r²SCAN+SOC run on ScCdAg2 (P4mm) finished: density of states within about 0.2 eV of the Fermi level = 0.611 states/eV per atom, mean Fermi velocity = 4.465 10⁵ m/s
LAK run on LaZnGa2 (R-3m), on the lattice of LaAuGa2 finished: density of states within about 0.2 eV of the Fermi level = 0.327 states/eV per atom, mean Fermi velocity = 6.312 10⁵ m/s
r²SCAN+rVV10 run on In2CoNiSb2 (R3m), +1% biaxial strain in the (10-10) plane finished: density of states within about 0.2 eV of the Fermi level = 0.298 states/eV per atom, energy relative to the unstrained cell = 1.986 meV/atom, mean in-plane stress, positive in tension = 1.609 GPa
TM run on AgCu4Sn (F-43m) finished: density of states within about 0.2 eV of the Fermi level = 0.386 states/eV per atom